Calculated properties

Compound  Symmetry  Method  Result
MnBrCl  P3m1  r2SCAN+rVV10  formation energy -1.44 eV/atom
Cs₃Rh₂I₉  P3̄m1  DFT-HSE06  calculated band gap 0.84 eV